Calculated properties

Calculations on Cu$_{2}$ZnCl$_{4}$ in I-42m, #121 with optB88-vdW yield a harmonic average of the effective mass of holes over crystal directions of 1.759 m₀.